When the gas-phase dissociative ionization e⁻ + HfCl3(NHtBu) → HfCl2(NHtBu)⁺ (rearranged) + Cl + 2 e⁻ is calculated with ωB97M-V//ωB97X-D3(BJ) (remark: not checked against measurements), the 0 K thermochemical threshold energy is 11.72 eV.

When the gas-phase dissociative ionization e⁻ + AlF3(SMe2) → AlF3 + Me2S⁺ + 2 e⁻ is calculated with CCSD(T)//ωB97X-D3(BJ) (remark: not checked against measurements), the 0 K thermochemical threshold energy is 9.90 eV.

When the gas-phase dissociative ionization e⁻ + Al(iPr)Cl2 → Al(iPr)Cl + Cl⁺ + 2 e⁻ is calculated with ωB97M-V//ωB97X-D3(BJ) (remark: not checked against measurements), the 0 K thermochemical threshold energy is 18.11 eV.

When the gas-phase dissociative electron attachment e⁻ + SiCl2(PMe3) → SiCl2⁻ + PMe3 is calculated with PBE0-D3(BJ)//ωB97X-D3(BJ) (remark: not checked against measurements), the 0 K thermochemical threshold energy is -0.01 eV.

We ran PBE0-D3(BJ)//ωB97X-D3(BJ) on the WH2Cl3 + Cl⁻ channel of DEA to gaseous WH2Cl4 (remark: not checked against measurements; a structure keeps a stray imaginary mode) and found that its 0 K thermochemical threshold energy is -0.79 eV.

When the IrOF3 + F⁻ channel of DEA to gaseous IrOF4 is calculated with B2GP-PLYP-D3(BJ)//ωB97X-D3(BJ) (remark: not checked against measurements), the 0 K thermochemical threshold energy is -0.93 eV.

We ran r2SCAN-D4//ωB97X-D3(BJ) on dissociative electron capture by gaseous MnBr(CO)3 to form the MnBr(CO)2⁻ anion and neutral CO (remark: not checked against measurements; the double hybrid and the other functionals disagree; a ground state's spin is unsure) and found that its 0 K thermochemical threshold energy is -0.44 eV.

We ran ωB97M-V//ωB97X-D3(BJ) on the gas-phase dissociative electron attachment e⁻ + Si(OEt)4 → Si(OEt)3⁻ + OEt (remark: not checked against measurements; a structure keeps a stray imaginary mode) and found that its 0 K thermochemical threshold energy is 3.77 eV.

We ran ωB97M-V//ωB97X-D3(BJ) on the gas-phase dissociative electron attachment e⁻ + Ni(CO)3(NH3) → Ni(CO)3⁻ + NH3 (remark: not checked against measurements) and found that its 0 K thermochemical threshold energy is -0.35 eV.

When the gas-phase dissociative ionization e⁻ + SiMe(OMe) → Si(OMe) + CH3⁺ + 2 e⁻ is calculated with ωB97M-V//ωB97X-D3(BJ) (remark: not checked against measurements), the 0 K thermochemical threshold energy is 12.96 eV.

We ran PBE0-D3(BJ)//ωB97X-D3(BJ) on the gas-phase dissociative electron attachment e⁻ + CH2C≡CH → CH2C⁻ + CH (parent molecule: propargyl radical) (remark: not checked against measurements) and found that its 0 K thermochemical threshold energy is 6.48 eV.

We ran ωB97M-V//ωB97X-D3(BJ) on the reaction ZrBr3(g) + e⁻ → ZrBr2⁺(g) + Br(g) + 2e⁻ (remark: not checked against measurements) and found that its 0 K thermochemical threshold energy is 11.63 eV.

When the polar dissociation of an isolated CFClBr molecule to CFCl⁺ and Br⁻ by electron impact is calculated with CCSD(T)//ωB97X-D3(BJ) (remark: not checked against measurements), the 0 K thermochemical threshold energy is 8.67 eV.

When the gas-phase dissociative ionization e⁻ + Si(NMe2)(OMe) → Si(OMe) + NMe2⁺ + 2 e⁻ is calculated with PBE0-D3(BJ)//ωB97X-D3(BJ) (remark: not checked against measurements; a ground state's spin is unsure; the ion is taken intact, though it has a lower isomer), the 0 K thermochemical threshold energy is 12.50 eV.

We ran B2GP-PLYP-D3(BJ)//ωB97X-D3(BJ) on the reaction TeHF(g) + e⁻ → TeH⁺(g) + F(g) + 2e⁻ (remark: not checked against measurements) and found that its 0 K thermochemical threshold energy is 12.30 eV.

We ran r2SCAN-D4//ωB97X-D3(BJ) on the gas-phase dissociative electron attachment e⁻ + Ir(SiH3)(CO)4 → Ir(SiH3)(CO)3⁻ + CO (remark: not checked against measurements) and found that its 0 K thermochemical threshold energy is -0.84 eV.

We ran PBE0-D3(BJ)//ωB97X-D3(BJ) on the gas-phase dissociative electron attachment e⁻ + MePO3H2 → CH3P(O)OH + OH⁻ (parent molecule: methylphosphonic acid) (remark: not checked against measurements) and found that its 0 K thermochemical threshold energy is 3.35 eV.

We ran r2SCAN-D4//ωB97X-D3(BJ) on the gas-phase ion-pair formation e⁻ + AlH2(iBu) → AlH2⁻ + iBu⁺ (rearranged) + e⁻ (remark: not checked against measurements) and found that its 0 K thermochemical threshold energy is 8.55 eV.

We ran CCSD(T)//ωB97X-D3(BJ) on the gas-phase dissociative electron attachment e⁻ + MoMeF5 → MoMeF4⁻ + F (remark: not checked against measurements; some of this molecule's thresholds have a large triples correction) and found that its 0 K thermochemical threshold energy is 0.36 eV.

We ran ωB97M-V//ωB97X-D3(BJ) on the gas-phase dissociative electron attachment e⁻ + YCl3(AsH3) → YCl3⁻ + AsH3 (remark: not checked against measurements) and found that its 0 K thermochemical threshold energy is -0.74 eV.

We ran ωB97M-V//ωB97X-D3(BJ) on the gas-phase dissociative ionization e⁻ + GaMe(tBu) → GaMe⁺ + tBu + 2 e⁻ (remark: not checked against measurements) and found that its 0 K thermochemical threshold energy is 8.71 eV.

When the OH + O⁻ channel of DEA to gaseous HO2 (parent molecule: hydroperoxyl radical) is calculated with PBE0-D3(BJ)//ωB97X-D3(BJ) (remark: not checked against measurements), the 0 K thermochemical threshold energy is 1.52 eV.

We ran ωB97M-V//ωB97X-D3(BJ) on the ClO⁻ + O dissociation channel of electron attachment to an isolated ClO2 molecule (remark: not checked against measurements) and found that its 0 K thermochemical threshold energy is 0.23 eV.

We ran r2SCAN-D4//ωB97X-D3(BJ) on the gas-phase dissociative electron attachment e⁻ + HfF4(NCMe) → HfF4⁻ + MeCN (NCMe: acetonitrile) (remark: not checked against measurements) and found that its 0 K thermochemical threshold energy is 0.38 eV.